{"formula": "polar o-phase (Pca21) Hf₀.₅Zr₀.₅O₂ (011) film with 8 layers of metal ions and vacuum on both sides", "case": "polar axis c, Hf and Zr in alternate planes, with 1 × (3 O replaced by 2 N) on each face per 37 Å² cell", "xc": "r²SCAN+rVV10", "remark": "not checked against measurements; includes the effect of the field from its faces' net charge; rough, as the bare film leaves this phase", "energy change from the bare film (per 3 O replaced by 2 N, taking up NH3 and giving off H2O, negative if favorable) [eV]": 5.065}
{"formula": "monoclinic HfO₂", "case": "nearest-neighbor V(O)–F(O) pair, at O sites with 3 Hf neighbors (average 2.08 Å) and 3 Hf neighbors (average 2.08 Å), spin moment 0 μB in the +3 charge state and 1 μB in the +2 charge state", "xc": "DD-r²SCAN + one-dimensional multiphonon theory with HSE06 coupling", "remark": "the pair isn't bound at some charges; from an extrapolated curve; other routes probably dominate; such values missed their lab check badly, and real capture can be far faster", "direct multiphonon capture cross-section at 300 K (electron capture at charge +3) [cm²]": 2.5e-18}
{"formula": "wurtzite Al₀.₆₇Sc₀.₃₃N containing 12.5 at.% lutetium relative to total cations", "case": "zero external stress, single Al₂₆Sc₁₆Lu₆N₄₈ SQS cell, concerted ferroelectric switching via layered hexagonal geometry", "xc": "LDA", "remark": "the same calculation in r2SCAN+rVV10 missed its lab check; real films switch at far lower fields", "intrinsic coercive field from the path's steepest slope (forward) [MV/cm]": 6.1, "intrinsic coercive field from the path's steepest slope (backward) [MV/cm]": 5.7}
{"formula": "non-crystalline In-Zn oxide of metal composition In:Zn = 1:2", "case": "In atom (neighbours O at 2.08, 2.13, 2.14 and 2.19 Å; nearest metal Zn at 3.09 Å; 1.88 Å from the defect) at an O vacancy (charge +1; the missing O was bonded to 4 In; nearest metals In at 1.9 Å, In at 2.1 Å, In at 2.5 Å, Zn at 2.9 Å and In at 2.9 Å)", "xc": "LAK on r²SCAN geometries", "remark": "a learned potential made the glass; it may ionize in a larger cell; this form is never the stable one in HSE06", "net s spin on the atom (in its PAW sphere) [electrons]": 0.030, "net p spin on the atom (in its PAW sphere) [electrons]": 0.021, "net d spin on the atom (in its PAW sphere) [electrons]": 0.010}